DFT results

Calculations on a WSe2 6-layer with stacking sequence AbA/BcB/CaC/BcB/AbA/BcB (sites lettered from the bottom, anions in capitals) with r2SCAN+rVV10 (remark: not checked against measurements) yield a projected weight of the highest-energy valence band state on layer 6 from the bottom of 1 %, a conduction band edge at a fraction 0.56 of the path from Γ to K with respect to the vacuum level above the slab of -3.825 eV, a contribution of layer 1 from the bottom to the conduction band minimum of 5 %, a contribution of layer 2 from the bottom to the conduction band minimum of 12 %, a contribution of layer 3 from the bottom to the conduction band minimum of 16 % and a contribution of layer 4 from the bottom to the conduction band minimum of 27 %.

With rev-vdW-DF2 with spin-orbit coupling, we obtain for an AbA CaC AbA BcB CaC AbA-stacked 6-layer WS2 (sites lettered from the bottom, anions in capitals) (remark: not checked against measurements) a projected weight of the highest-energy valence band state on layer 6 from the bottom of 16 %, a conduction band edge at a fraction 0.53 of the path from Γ to K with respect to the vacuum level above the slab of -4.586 eV, a contribution of layer 1 from the bottom to the conduction band minimum of 14 %, a contribution of layer 2 from the bottom to the conduction band minimum of 44 %, a contribution of layer 3 from the bottom to the conduction band minimum of 28 % and a contribution of layer 4 from the bottom to the conduction band minimum of 10 %.